DFT results

vdW-DF-cx gives SeSn (space group P3m1, No. 156) an enthalpy of formation of -0.3 eV atom⁻¹. When SeSn (Pnma) is measured, the formation enthalpy is -86.4 kJ/mol.
r²SCAN gives Cs2O6Sr2 (space group P63/m, No. 176) a magnetic moment of 0.0 Bohr magnetons per atom.
r²SCAN gives Al11Ti5 (space group I-4m2, No. 119) a magnetic moment of 0.0 Bohr magnetons per atom.
r²SCAN gives LuRbS2 (space group R-3m, No. 166) an enthalpy of formation of -2.1 eV atom⁻¹.
r²SCAN predicts that CaO3Re (space group P-1, No. 2) has an average volume per atom of 12 Å³/atom.
GGA-PBE gives Hf4O11V2 (space group C2/m, No. 12) a maximum atomic magnetic moment μ_max of 1.49 μ_B, a magnetic polarization J of 0.20 T, a Fermi-level spin polarization magnitude of 100 % and a ferromagnetic stabilization energy relative to the lowest competing magnetic order of 0.0 meV per magnetic atom.
r²SCAN predicts that Rh2TaZn (space group I4/mmm, No. 139) has a bulk modulus of 238 GPa.
HSE gives Na4O3Zn (space group P-1, No. 2) a calculated smallest direct band-gap energy Eg,dir of 3.01 eV.